First-principles data

RhNi₂Co₃ (P4/mmm, #123) by OFR2 => total magnetic moment per atom 1.23 Bohr magnetons per atom
Zr3Ti3C4 (C2) by HSE06 => electronic DOS in a window of about ±0.2 eV centered on the Fermi energy 0.428 states/eV per atom
HfRuVN₃ (Imm2, #44), lattice fixed to that of HfTiVN₃ by LDA => electronic DOS in a window of about ±0.2 eV centered on the Fermi energy 0.613 states/eV per atom, spin polarization near E_F 56.40 %, highest spin magnetic moment among all atomic sites 0.856 Bohr magnetons
MgAl₂ZrO₆ (P-3m1, #164) by PBEsol (remark: without LO-TO splitting) => ω_max(Γ) 929 cm-1